MgAg₄Ga₃ [No. 12] by r²SCAN => reflectance at a wavelength of 450 nm 74 %, reflectance at a wavelength of 550 nm 77 %, reflectance at a wavelength of 633 nm 82 %, reflectance at a wavelength of 650 nm 82 %
Rb₂Tl₂Se₃ [No. 12] by r²SCAN+rVV10 => selenium 4p band centre (filled states only, valence band top at zero) -1.87 eV
Dy6Ni2Sn [Immm] by r²SCAN (remark: 4f levels left out) => calculated band gap including spin-orbit coupling 0.00 eV
Y2GeO5 [P21/c] by HSE => calculated smallest direct gap 5.73 eV, calculated band gap including spin-orbit coupling 5.72 eV
La₂NiSnN [No. 11] by r²SCAN (remark: metallic, and in good metals electrons carry most of the heat) => Pugh's ratio B/G 2.43, longitudinal acoustic velocity 4.17 km/s, transverse sound velocity 2.15 km/s, Debye sound velocity v_D 2.41 km/s, Debye temperature 253 K, minimum lattice thermal conductivity 0.58 W/(m K)
Sc₃S₄ [No. 12] by r²SCAN => L* (CIELAB colour) 47, CIE a* -1, CIE 1976 b* coordinate -16, colour coordinate C* (CIELAB) 16
Na₂CdPdF₆ [No. 14] by r²SCAN => m_e*[010] 2.7 m_0
Zr2PdGa3 [P63/mmc] by r²SCAN => ω_p 3.35 eV, root mean square (RMS) electron velocity on the Fermi surface 4.22 ×10⁵ m/s, λ × ρ_0 19.3 ×10⁻¹⁶ Ω m², lowest free-carrier plasma energy 2.91 eV, largest principal value of ω_p 4.10 eV, product of resistivity and electron mean free path along the most favourable axis 12.7 ×10⁻¹⁶ Ω m²
Cs3MnCl7 [P4/mbm] by r²SCAN+U+rVV10 => 5p orbital population per Cs atom (occupied states) 6.0, cesium 5p band centre (filled states only, valence band top at zero) -6.22 eV, 3d orbital population per Mn atom (occupied states) 5.0, manganese 3d band centre (filled states only, valence band top at zero) -4.20 eV, 3p orbital population per Cl atom (occupied states) 5.5, chlorine 3p band centre (filled states only, valence band top at zero) -1.62 eV
BaGaCr₂O₈ [No. 147] by r²SCAN+U (remark: metallic, and in good metals electrons carry most of the heat) => Pugh's ratio B/G 1.14, longitudinal acoustic velocity 4.38 km/s, transverse sound velocity 2.79 km/s, Debye sound velocity v_D 3.06 km/s, Debye temperature 377 K, minimum lattice thermal conductivity 0.95 W/(m K)
Ta₆NiRu₅ [No. 71] by r²SCAN => imaginary part of the interband dielectric function at 0.5 eV 122, imaginary part of the interband dielectric function at 0.75 eV 52, imaginary part of the interband dielectric function at 1 eV 30, imaginary part of the interband dielectric function at 1.25 eV 22, imaginary part of the interband dielectric function at 1.5 eV 20, imaginary part of the interband dielectric function at 2 eV 23
Cr2SnV3(PO4)6 [P1] by r²SCAN+U => volume magnetization μ_0M 0.24 T, Fermi-level spin polarization 100 %
Pu2Cl8F [P-1] by r²SCAN+rVV10 => conduction-band effective mass at 15° from [11̄1̄] 8.9 m_0, conduction-band effective mass at 6° from [11̄1] 10 m_0
CsNaSnF6 [P312] by r²SCAN => m_e* (DOS) 0.72 m_0, CB effective density of states at 300 K 1.5e+19 cm^-3, CB1–CB2 separation 2.98 eV, effective mass of holes 12 m_0, m_h* (DOS) 20 m_0, VB effective density of states at 300 K 2.2e+21 cm^-3
Sr₃Ni₄Sn₄ [No. 71] by r²SCAN => 3d orbital population per Ni atom (occupied states) 9.0, mean energy of the filled nickel 3d states measured from the Fermi level -1.46 eV, 5s orbital population per Sn atom (occupied states) 1.6, mean energy of the filled tin 5s states measured from the Fermi level -7.53 eV, 5p orbital population per Sn atom (occupied states) 3.4, mean energy of the filled tin 5p states measured from the Fermi level -2.40 eV
KBa₂ReN₄ [No. 4] by r²SCAN => bulk modulus 52 GPa
Sc3Zr3MnTe2 [P-62m] by r²SCAN => ΔE_f -0.6 eV per atom
Ba₂CuAg [No. 26] by r²SCAN => imaginary part of the interband dielectric function at 0.5 eV 55, imaginary part of the interband dielectric function at 0.75 eV 38, imaginary part of the interband dielectric function at 1 eV 32, imaginary part of the interband dielectric function at 1.25 eV 23, imaginary part of the interband dielectric function at 1.5 eV 18, imaginary part of the interband dielectric function at 2 eV 11
La₂NiBi₄ [No. 115] by r²SCAN+rVV10 => shear modulus G 31.4 GPa, modulus of elasticity in tension 80.7 GPa, Poisson's ratio σ 0.29, crystallographic density D_x 9.52 g/cm3, bulk modulus 61.4 GPa, Ranganathan–Ostoja-Starzewski anisotropy index 0.50
Ag3InF7 [Cm] by r²SCAN => ω_p 0.24 eV, root mean square (RMS) electron velocity on the Fermi surface 0.56 ×10⁵ m/s, λ × ρ_0 522 ×10⁻¹⁶ Ω m², lowest free-carrier plasma energy 0.10 eV, largest principal value of ω_p 0.31 eV, product of resistivity and electron mean free path along the most favourable axis 311 ×10⁻¹⁶ Ω m²
CaIrPtGa₂ [No. 129] by r²SCAN => density of states at the Fermi level with spin-orbit coupling 0.36 per eV per atom
C₂₀H₁₄F₄O₄ [No. 2] by r²SCAN+rVV10 => average Bader volume per C atom 9.6 Å³, average Bader volume per H atom 5.8 Å³, average Bader volume per O atom 14.9 Å³, average Bader volume per F atom 16.1 Å³
NbVRu [No. 129] by r²SCAN => ħω_p (intraband, unscreened) 4.72 eV, lowest bare plasma energy over all polarisations 2.63 eV, energy of the lowest-lying plasmon 10.48 eV, solar absorptance α_s (opaque) 37 %, visible light transmittance of a 10 nm film 11 %, width of the hyperbolic frequency range 0.00 eV
PuAl3 [Pm-3m] by r²SCAN => reflectance at a wavelength of 450 nm 53 %, reflectance at a wavelength of 550 nm 55 %, reflectance at a wavelength of 633 nm 54 %, reflectance at a wavelength of 650 nm 54 %
Sr₂Cu(AsO₄)₂ [No. 12] by r²SCAN+U => magnetic transition temperature (MFA) 39 K, Weiss constant θ -40 K, bandwidth of the spin-wave dispersion 20 meV, largest spin-wave velocity 16 km/s
SrLaIr4Ge4 [P4/mmm] by r²SCAN => imaginary part of the interband dielectric function at 0.5 eV 14, imaginary part of the interband dielectric function at 0.75 eV 14, imaginary part of the interband dielectric function at 1 eV 15, imaginary part of the interband dielectric function at 1.25 eV 19, imaginary part of the interband dielectric function at 1.5 eV 19, imaginary part of the interband dielectric function at 2 eV 14
Zr₂PdIn [No. 123] by r²SCAN => dip position in the reflection spectrum 400 nm, dip reflectivity R_dip 41 %
L10 VIr [No. 123] by r²SCAN => shear modulus G 137 GPa, modulus of elasticity in tension 352 GPa, Poisson's ratio σ 0.29, crystallographic density D_x 14.7 g/cm3, bulk modulus 275 GPa, Ranganathan–Ostoja-Starzewski anisotropy index 0.76
Ti₆PdGaN₂ [No. 225] by r²SCAN => average Bader charge of Ti 1.34 e, average Bader charge of Pd -2.18 e, average Bader charge of Ga -1.73 e, average Bader charge of N -2.05 e
Nb₂Ru₅SiB₂ [No. 127] by r²SCAN => 4d orbital population per Nb atom (occupied states) 3.9, mean energy of the filled niobium 4d states measured from the Fermi level -2.94 eV, 4d orbital population per Ru atom (occupied states) 7.3, mean energy of the filled ruthenium 4d states measured from the Fermi level -3.12 eV, 3p orbital population per Si atom (occupied states) 2.7, mean energy of the filled silicon 3p states measured from the Fermi level -4.40 eV
Ti₂S [No. 58] by r²SCAN (remark: metallic, and in good metals electrons carry most of the heat) => PBEsol Wiedemann-Franz electronic thermal conductivity κ_el at 300 K 8.7 W/(m K), Pugh's ratio B/G 1.70, longitudinal acoustic velocity 7.60 km/s, transverse sound velocity 4.36 km/s, Debye sound velocity v_D 4.84 km/s, Debye temperature 590 K, minimum lattice thermal conductivity 1.5 W/(m K)
Cr₂MnFe [No. 216] by r²SCAN => d ln M/d ln V 1.47, bulk modulus 114 GPa